Simulation summary

3R-MoSSe, two-dimensional structure, layer count 1 | PET-OMAD-S+D3(BJ) (machine-learned potential) | energy of cleavage: 0.91 J m⁻²
1T-tin(IV) selenide, two-dimensional structure, 4-layer slab | PET-OMat-S+D3(BJ) (machine-learned potential) | energy of cleavage: 0.40 J m⁻²
Ge2SSe in Pmc21, sheet, 3 layers | optB86b-vdW (remark: doubtful: it includes the strain energy of another functional's geometry) | energy of cleavage: 0.52 J m⁻²
hexagonal silicon carbide in P-6m2, hexagonal, two-dimensional structure, 3-layer slab | LDA | energy of cleavage: 0.29 J m⁻²
TiSSe in P3m1, sheet, 3 layers | LDA | energy of cleavage: 0.31 J m⁻²
rhombohedral ordered In0.5Ga0.5S0.5Se0.5 in R3m, rhombohedral, two-dimensional structure, 2-layer slab | PBE+D3(BJ) | energy of cleavage: 0.30 J m⁻²
monoclinic ordered InGa0.5Al0.5Se3 in Cm, monoclinic, two-dimensional structure, 2-layer slab | PET-OMat-S+D3(BJ) (machine-learned potential) | energy of cleavage: 0.30 J m⁻²
monoclinic indium monosulfide in C2/m, monoclinic, two-dimensional structure, 2-layer slab | PBEsol+D3 | energy of cleavage: 0.72 J m⁻²
Al2SeS in P63mc, sheet, 3 layers | optB88-vdW | energy of cleavage: 0.34 J m⁻²
monoclinic ZrSnS4 in P2/m, monoclinic, two-dimensional structure, layer count 1 | SevenNet-0+D3(BJ) (machine-learned potential) | energy of cleavage: 0.35 J m⁻²
monoclinic WSSe in Cm, monoclinic, two-dimensional structure, 2-layer slab | PET-OMat-S+D3(BJ) (machine-learned potential) | energy of cleavage: 0.55 J m⁻²
monoclinic ordered Hf0.5Zr0.25Ti0.25S2 in C2/m, monoclinic, two-dimensional structure, layer count 1 | MACE-MPA-0+D3(BJ) (machine-learned potential) | energy of cleavage: 0.41 J m⁻²
rhombohedral indium monotelluride in R3m, rhombohedral, two-dimensional structure, 2-layer slab | PET-MAD-S 1.6+D3(BJ) (machine-learned potential) | energy of cleavage: 0.30 J m⁻²
3R-tantalum carbosulfide, two-dimensional structure, 2-layer slab | PBE+D3(BJ) | energy of cleavage: 0.63 J m⁻²
orthorhombic ordered TlCl0.5I0.5 in Amm2, orthorhombic, two-dimensional structure, layer count 1 | rev-vdW-DF2 | energy of cleavage: 0.28 J m⁻²
rhombohedral BiNbC2 in R3m, rhombohedral, two-dimensional structure, 2-layer slab | PBE+D3(BJ) | energy of cleavage: 0.58 J m⁻²
hexagonal niobium diselenide in P6_3/mmc, hexagonal, two-dimensional structure, 3-layer slab | PBE+D3(BJ) | energy of cleavage: 0.68 J m⁻²
rhombohedral yttrium monochloride in R-3m, rhombohedral, two-dimensional structure, layer count 1 | rev-vdW-DF2 | energy of cleavage: 0.23 J m⁻²
rhombohedral ordered GaTe0.5Se0.5 in R3m, rhombohedral, two-dimensional structure, 2-layer slab | PBE+D3(BJ) | energy of cleavage: 0.33 J m⁻²
monoclinic W2MoS6 in Cm, monoclinic, two-dimensional structure, 2-layer slab | PET-MAD-S 1.6+D3(BJ) (machine-learned potential) | energy of cleavage: 0.53 J m⁻²
monoclinic ordered Sn0.5Ge0.5Sb2Te4 in Cm, monoclinic, two-dimensional structure, 2-layer slab | PET-MAD-S 1.6+D3(BJ) (machine-learned potential) | energy of cleavage: 0.39 J m⁻²
rhombohedral carbon in R-3m, rhombohedral, two-dimensional structure, 3-layer slab | rev-vdW-DF2 | energy of cleavage: 0.35 J m⁻²
3R-niobium disulphide in R3m, rhombohedral, two-dimensional structure, 3-layer slab | rVV10 | energy of cleavage: 0.50 J m⁻²
beta-molybdenum ditelluride, two-dimensional structure, 2-layer slab | LDA | energy of cleavage: 0.25 J m⁻²